With r²SCAN + spin-orbit coupling, we obtain for Zr3FeAl3Sn2 (P-62m) a Fe orbital moment for magnetization along the c axis of 0.036 μB and a Fe orbital magnetic moment (spin quantization axis along a) of 0.045 μB.

Calculations on LaY2Au6 (#71) with r2SCAN meta-GGA yield a (V_xx − V_yy)/V_zz at the La site of 0.39.

With G0W0 from r²SCAN, we obtain for half-Heusler DyNiSb (single point on the r2SCAN geometry) (remark: 4f levels left out) a calculated lowest direct bandgap of 1.46 eV.

Calculations on a film of BeO(11-20) (P6_3mc) on Bi4Si3O12(100) (I-43d) with r²SCAN+rVV10 with HSE06 band edges (remark: this method missed its lab check) yield a conduction-band edge of BeO above that of Bi4Si3O12 of 4.20 eV.

With r²SCAN + spin-orbit coupling, we obtain for RbBaMoF6 (#163) a Mo orbital moment for magnetization along the c axis of -0.076 μB and a μ_orb of Mo (spins ∥ [1 −1 0]) of -0.064 μB.

With r²SCAN+rVV10, we obtain for Ba8RhPd2 (#12) a net spin moment of 0.0 Bohr magnetons per atom.

With r2SCAN meta-GGA, we obtain for the 197Au nuclear gamma resonance (NGR) spectrum of BaCu2Au3 (#191) a ΔE_Q(Au) of 2.64 mm/s, an EFG V_zz (Au) of 23.4 ×10²¹ V/m² and a (V_xx − V_yy)/V_zz at the Au site of 0.63.

With r²SCAN + spin-orbit coupling, we obtain for Ni3Ir2 (#166) a magnetocrystalline anisotropy energy per unit volume of 12.7 MJ/m³, an E_MCA of 1.6 meV per magnetic atom and a magnetic anisotropy field H_K of 48 T.

Calculations on Sr8Mg2Ga (#12) with r2SCAN meta-GGA yield a magnitude of e²qQ/h at the Ga site of 9.63 MHz and a highest NQR transition frequency for Ga of 4.84 MHz.

With r2SCAN meta-GGA, we obtain for ZrCoSi (Cmcm) (remark: The state that began with all its spins parallel has lost its moments, and lies 4.2 meV per spin above this order in r2SCAN, which is far less than parallel spins do in the model. So its spins don't follow the model, and none of these values can be relied on) a Weiss constant θ of -205 K.

With HSE06 + spin-orbit coupling, we obtain for KCuHfS3 (#63) an undoped Seebeck coefficient at 900 K of -16 μV K⁻¹.

With r²SCAN with HSE06 band edges, we obtain for a Nb_{Ta} center in Li4TaNb3O12 (#146) (in the growth environment that most promotes this defect) (remark: further charges may be stable) a defect formation energy at mid-gap of -0.03 eV.

With r2SCAN meta-GGA, we obtain for Sc6RhSn2 (#189) a T_Curie of 246 K.

With r²SCAN with HSE06 band edges, we obtain for a Mn_{Ge} center in Ge(SeO3)2 (#205) (in the growth environment that most promotes this defect) (remark: further charges may be stable) an E_f(q = +3, E_F = E_VBM) of 0.47 eV, an E_f(q = +1, E_F = E_VBM) of 0.22 eV and an E_f(q = 0, E_F = E_VBM) of 0.12 eV.

Calculations on WFeNiIr (#119) with r2SCAN meta-GGA yield an EFG V_zz (W) of 0.73 ×10²¹ V/m².

Calculations on Ni(ClO4)2 (#148) (absolute temperature 300 K) with r²SCAN+rVV10 yield a wavenumber below which vibrational modes carry 50% of the heat current of 63 cm⁻¹.